baddeleyite (zirconium oxide), (Nb_Zr–Sc_Zr) defect complex, charge +1, spin 1/2, about C1 symmetry, nucleus: O with 3 Zr at 2.04 to 2.18 Å, 2.87 Å from the atom with the most spin | hybrid DFT (HSE06) (remark: a lower, rearranged state exists) | ¹⁷O principal hyperfine coupling constant (smallest in magnitude): 0.48 MHz | ¹⁷O HFC principal value Aii (second largest in magnitude): 0.86 MHz | ¹⁷O principal hyperfine coupling constant (largest in magnitude): -16.4 MHz | core-polarisation term of the isotropic ¹⁷O HFCC: 4.74 MHz
the gas-phase abstraction Ga(C2H5)3 + Cl → Ga(CH3CH)(C2H5)2 + HCl | PBE0-D3(BJ)//ωB97X-D3(BJ) (remark: the same calculation in ωB97M-V missed its lab check on activation energies; the saddle lies below the separated products) | doublet TS enthalpy relative to isolated reactants (T = 298 K): -75.4 kJ/mol
gaseous Si(NsBu2), name: (di-sec-butylamido)silicon | binary-encounter-Bethe (BEB) theory on G0W0 levels//ωB97X-D3(BJ) (remark: not checked against measurements) | total electron-impact ionization cross section at 50 eV: 28.8 Å² | total electron-impact ionization cross section at 70 eV: 29.9 Å² | total electron-impact ionization cross section at 100 eV: 28.6 Å² | total electron-impact ionization cross section at 200 eV: 22.2 Å² | total electron-impact ionization cross section at 500 eV: 12.8 Å² | total electron-impact ionization cross section at 1000 eV: 7.69 Å²
W (Im-3m), Ru on W's site at the ⟨100⟩ edge dislocation, Burgers vector ⟨100⟩, line along ⟨011⟩, glide plane (011), one defect per 8.9 Å of line | DFT (PBEsol) | Ru nearest-neighbour distance at the dislocation core: 2.54 Å | Löwdin Q(Ru), core site: 0.14 e | distance of the lowest-energy site from the dislocation core centre: 1.7 Å | excess Voronoi volume of its most stable site in the clean dislocation core: -5.7 %
Ge(001) 2×1 surface without co-adsorbates, reaction Cl* + H* → HCl(g) (recombinative desorption) at facing atoms of two dimer rows (Ge-Cl and Ge-H), surface supercell of 2.56 nm² | HSE06-D3(BJ)//r2SCAN+rVV10 (remark: r2SCAN+rVV10 missed its lab check on barriers) | activation barrier: 1.37 eV | backward barrier from the adsorbed products: 0.23 eV | max(Ej − Ei) over all states i and later states j of the reaction path, including the desorbed state: 1.55 eV
ferroelectric Pca2_1 Hf0.5Zr0.5O2(001) film sandwiched between Ti-terminated TiN(111) electrodes under short-circuit conditions, 8 cation planes thick, ordered alloy, rock-salt TiN strained to fit the film, abrupt single-domain model, polarization counted from cubic fluorite, with Al in place of the metal of the electrode's first plane at its top interface, polarized away from the top interface, planes counted from the interface that the polarization points away from | r2SCAN+rVV10 (remark: not checked against measurements; the film became distorted at an interface) | average Bader charge of the cations in cation plane 7: 2.54 e | average Bader charge of the cations in cation plane 8: 1.93 e
partially Cl-substituted H–Si(111), one H per top Si atom before 5.2 H→Cl exchanges per nm², one impact of a neutral 50 eV Ar atom, impinging along the normal, aimed 0.1 Å from the highest Si, with the line 0.10 Å from an H atom 1.5 Å over the top and 0.10 Å from an Si atom in the top level, surface at 0 K, depths below the host's highest atom (above it negative) | r2SCAN molecular dynamics (remark: one trajectory, not a mean) | nearest-neighbor distance dNN of the projectile at 0.8 fs: 2.96 Å | nearest-neighbor distance dNN of the projectile at 5 fs: 2.31 Å | nearest-neighbor distance dNN of the projectile at 9.2 fs: 1.73 Å | nearest-neighbor distance dNN of the projectile at 13.4 fs: 1.31 Å | nearest-neighbor distance dNN of the projectile at 17.3 fs: 1.12 Å | nearest-neighbor distance dNN of the projectile at 18.2 fs: 1.21 Å
monoclinic (P21/c) ZrO2 with Y on 6.25% of the cation sites and Cl on 3.12% of the anion sites, stress-free, one quasi-random Zr30Y2O62Cl2 cell | r2SCAN+rVV10 (remark: not checked against measurements) | VRH bulk modulus: 165 GPa | shear modulus G (VRH): 91 GPa
ferroelectric LiTaO3 (R3c), interstitial Fe | DD-RSH-CAM (remark: a lower state may be missing; a further charge may be stable; this method missed its lab check) | lowest charge state that is stable: 0.00 e
Aurivillius-phase SBT (Cmc2_1, no. 36), Cd_Ta | r2SCAN with HSE06 band edges (remark: such peaks were too low in GaN) | free-to-bound emission peak (radiative electron capture, initial q = 0): 1.04 eV
dititanium nitride (Ti2N) (P4_2/mnm, no. 136), interstitial P (P_i) diffusion, P on the N site with that atom kicked out in the ground state, along the fastest diffusion direction, [001], PH3 and H2 at 1 bar each, assuming a dilute solution and no compound formation | PBEsol + harmonic transition-state theory on rescaled r2SCAN geometries and vibrations (remark: not checked against measurements; the lowest interstitial has a host atom off its site, which may take a high barrier to reach; in the undisturbed crystal it would dissolve less, bind to vacancies more strongly and perhaps move faster; one saddle of the network is mostly a move of host atoms, with an assumed prefactor; a lower path may have been missed; reaching this path from the most stable site may cost more) | common logarithm of the permeability coefficient in atoms per metre per second at 100 °C: 7.7 | common logarithm of the permeability coefficient in atoms per metre per second at 400 °C: 14.0
zinc-blende gallium(III) arsenide (F-43m, no. 216), Ta_Ga, ground-state configuration in each charge state | hybrid DFT (HSE06) | thermodynamic transition level ε(+1/0) relative to the valence band maximum at a hydrostatic volumetric strain of -1.5%: 0.559 eV | thermodynamic transition level ε(+1/0) relative to the valence band maximum at a hydrostatic volumetric strain of +1.5%: 0.573 eV | (+1/0) transition level above the valence band maximum under -2% biaxial (001) in-plane strain, for the lowest-energy orientation: 0.521 eV | (+1/0) transition level above the valence band maximum under +2% biaxial (001) in-plane strain, for the lowest-energy orientation: 0.475 eV | ε(+1/0) − E_VBM for the lowest-energy orientation under [110] uniaxial stress at -1% strain: 0.516 eV | ε(+1/0) − E_VBM for the lowest-energy orientation under [110] uniaxial stress at +1% strain: 0.542 eV